Calculated properties

Compound & Symmetry & System & Method & Result \\
\hline
tetragonal Ag₂MnSnS₄ & I4̄2m & - & SevenNet-0 (machine-learned potential) & volume 24.1 Å³ per atom \\
beta-Ta & P42/mnm & -1% biaxial strain in the (001) plane & PBE & density of states within about 0.4 eV of the Fermi level 0.885 states/eV per atom; energy relative to the unstrained cell 3.498 meV/atom; mean in-plane stress, positive in tension -2.879 GPa \\